Calculated properties

- In₄NAs₃ in P3m1: AM05 average DOS within approximately ±0.2 eV of the Fermi level 0.096 states/eV per atom
- WAu₇ in I4/mmm: DFT (PBEsol) average DOS within approximately ±0.2 eV of the Fermi level 0.685 states/eV per atom
- TiSnTaS₆ in R3, +1.6% equibiaxial strain in (0001), other strain components zero: r2SCAN+D3(BJ) average DOS within approximately ±0.2 eV of the Fermi level 0.204 states/eV per atom, energy relative to the unstrained structure 5.432 meV per atom, mean biaxial stress (tension positive) 2.506 GPa
- Sc₃CoAl in P6₃/mmc: DFT (PBEsol) average DOS within approximately ±0.2 eV of the Fermi level 0.904 states/eV per atom
- Ga₅N₂Sb₃ in R3m: mTASK average DOS within approximately ±0.2 eV of the Fermi level 0.150 states/eV per atom
- YC in F-43m: SOGGA11 average DOS within approximately ±0.2 eV of the Fermi level 1.100 states/eV per atom, average Fermi velocity 3.262 10⁵ m/s, relative energy vs. the Cmcm polymorph 476.1 meV per atom
- ordered Ta₀.₅Nb₁.₅RuSi₂ in Cm: r2SCAN meta-GGA average DOS within approximately ±0.2 eV of the Fermi level 0.579 states/eV per atom
- WAlO₄ in Cmmm, (001) biaxial strain, ε = +0.75%: HSE06 hybrid DFT average DOS within approximately ±0.2 eV of the Fermi level 0.056 states/eV per atom, energy relative to the unstrained structure 1.819 meV per atom, mean biaxial stress (tension positive) 3.963 GPa
- Co₆RuNi in Pmm2: LDA (VWN) average DOS within approximately ±0.2 eV of the Fermi level 1.192 states/eV per atom, degree of spin polarisation around E_F -20.05 %, highest spin magnetic moment among all atomic sites 1.657 μB
- Au6Al in R-3, at 20 GPa: DFT (PBEsol) average DOS within approximately ±0.2 eV of the Fermi level 0.286 states/eV per atom
- Hf3GeO in Cmcm, -1.2% uniaxial strain along [100]: mBEEF (remark: doubtful: the k-mesh, or the interpolation on it, may be too coarse) average DOS within approximately ±0.2 eV of the Fermi level 0.282 states/eV per atom
- InAl2NSb2 in Cm, on the lattice of InGa2NSb2: DFT (PBEsol) average DOS within approximately ±0.2 eV of the Fermi level 0.177 states/eV per atom
- ThCr2Si2-type SmCo₂P₂, ε_[001] = -1.6%, uniaxial: r2SCAN+SOC (remark: doubtful: the cells may be in different spin or electronic states, so their differences needn't come from the stated change) average DOS within approximately ±0.2 eV of the Fermi level 0.991 states/eV per atom, highest spin magnetic moment among all atomic sites 5.179 μB, maximum on-site orbital magnetic moment (absolute value) 0.728 μB
- gamma-Cu3Sn in Fm-3m, at 16 GPa: r2SCAN meta-GGA average DOS within approximately ±0.2 eV of the Fermi level 0.185 states/eV per atom, average Fermi velocity 13.59 10⁵ m/s
- Sr₂In₆Sn in P-3m1: HSE06 hybrid DFT (remark: doubtful) average DOS within approximately ±0.2 eV of the Fermi level 0.406 states/eV per atom
- TiNbO₄ in I-4m2, at the lattice parameters of TiVO₄: DFT (PBEsol) average DOS within approximately ±0.2 eV of the Fermi level 0.649 states/eV per atom
- Ru2PtAgAl6 in Amm2: DFT (PBEsol) average DOS within approximately ±0.2 eV of the Fermi level 0.155 states/eV per atom
- MnCoIn in I4mm: rMS-RPBEl average DOS within approximately ±0.2 eV of the Fermi level 0.257 states/eV per atom, average Fermi velocity 7.174 10⁵ m/s, degree of spin polarisation around E_F 45.20 %, highest spin magnetic moment among all atomic sites 3.616 μB
- NbMoIr₆ in P-6m2, ε_[1-100] = +1.6%, uniaxial: DFT-LDA (remark: doubtful: the average over energy may be far from the value at the Fermi level itself, and can even change the other way) average DOS within approximately ±0.2 eV of the Fermi level 0.499 states/eV per atom
- LaAs₂ in Cmmm: r2SCAN meta-GGA average DOS within approximately ±0.2 eV of the Fermi level 0.311 states/eV per atom
- Ta₄AuC₂As in P-6m2, (0001) biaxial strain, ε = +1.6%: DFT (PBEsol) average DOS within approximately ±0.2 eV of the Fermi level 0.322 states/eV per atom, energy relative to the unstrained structure 7.367 meV per atom, mean biaxial stress (tension positive) 5.425 GPa
- ordered In₀.₆Al₀.₄P in R-3m: r2SCAN meta-GGA average DOS within approximately ±0.2 eV of the Fermi level 0.418 states/eV per atom
- TiS in P-6m2, (11-20) biaxial strain, ε = +2.4%: r2SCAN+rVV10 average DOS within approximately ±0.2 eV of the Fermi level 0.153 states/eV per atom, average Fermi velocity 2.384 10⁵ m/s
- VNi2Si3 in R3m: BEEF-vdW average DOS within approximately ±0.2 eV of the Fermi level 0.591 states/eV per atom